Simulation summary

We ran r2SCAN on Hf2N3Na in P-3m1 and found that its formation energy from the elements is -1.66 eV/atom.